PBEsol predicts that Pt2Mo-type VNi2 [Immm] (+1.6% biaxial strain in the (010) plane) has a density of states within about 0.2 eV of the Fermi level of 0.872 states/eV per atom, a mean Fermi velocity of 3.308 10⁵ m/s, an energy relative to the unstrained cell of 3.565 meV/atom and a mean in-plane stress, positive in tension of 3.092 GPa.
PBEsol predicts that Ga3AlN3P [P3m1] has a density of states within about 0.2 eV of the Fermi level of 0.059 states/eV per atom, a shear modulus (Hill average) of 69.47 GPa, a Young's modulus (Hill average) of 179.3 GPa, an elastic constant C11 of 230.3 GPa, an elastic constant C12 of 99.07 GPa and an elastic constant C13 of 81.51 GPa.
optB88-vdW gives ordered Zr0.5Ti0.5As [P63mc] a density of states within about 0.2 eV of the Fermi level of 0.419 states/eV per atom.
HSE06 gives Ba2HfTaO6 [Fm-3m] a density of states within about 0.2 eV of the Fermi level of 0.163 states/eV per atom.
PBEsol gives Nb2W2CN3 [P3m1] a density of states within about 0.2 eV of the Fermi level of 0.252 states/eV per atom, a shear modulus (Hill average) of 245.1 GPa, a Young's modulus (Hill average) of 599.6 GPa, an elastic constant C11 of 640.6 GPa, an elastic constant C12 of 225.2 GPa and an elastic constant C13 of 183.0 GPa.
r2SCAN+SOC gives Hf4RhCu [P4/mmm] a density of states within about 0.2 eV of the Fermi level of 0.555 states/eV per atom.
optB88-vdW predicts that Ru3Ge2 [P-3m1] has a density of states within about 0.2 eV of the Fermi level of 1.315 states/eV per atom.
PBEsol gives Al4NPAs2 [P-42m] ((001) in-plane biaxial strain of +2%, no out-of-plane cell relaxation) a density of states within about 0.2 eV of the Fermi level of 0.043 states/eV per atom, an energy relative to the unstrained cell of 9.358 meV/atom and a mean in-plane stress, positive in tension of 3.923 GPa.